First-principles data

G0W0 with spin-orbit coupling gives Mg2Cd3Se5 [I-4m2, #119] a calculated band gap of 2.58 eV.
the Boltzmann equation for a metal (r²SCAN, scaled by Ziman's formula, with PBEsol's spin-orbit correction) predicts that CuTl2P [R3m, #160] has a phonon-limited resistivity at 77 K by Ziman's formula in r2SCAN, with any correction for spin-orbit coupling of 15.00 μΩ cm.
Boltzmann equation in r²SCAN gives SrZrTeO6 [P312, #149] a share of the lattice thermal conductivity that is tunnelling between modes at 300 K by the Boltzmann equation in r2SCAN of 2.96 %, a ratio of the best direction's lattice thermal conductivity to the worst's at 300 K by the Boltzmann equation in r2SCAN of 1.76, a lattice thermal conductivity in its worst direction at 300 K by the Boltzmann equation in r2SCAN of 3.43 W/(m K), a mean width of the phonons, as a share of their frequency, at 300 K by the Boltzmann equation in r2SCAN of 1.47 % and a mean lattice thermal conductivity in r2SCAN at 300 K of 5.18 W/(m K).
DFT-r2SCAN gives the (0001) surface of Fe2Ga3 [P-3m1] a surface energy of 1.53 J/m².